DFT results

Task: estimate the RPBE result for a titanium adatom on cobalt (0001).
Answer: nearest-neighbor Co distance at the lowest-energy site 2.27 Å, vertical distance above the outermost atom of the clean surface, at the minimum-energy site 1.71 Å, Bader charge q in the most favorable site 0.94 e and adatom local spin magnetic moment, magnitude, by Hirshfeld analysis at the energetically most favorable site 1.14 Bohr magnetons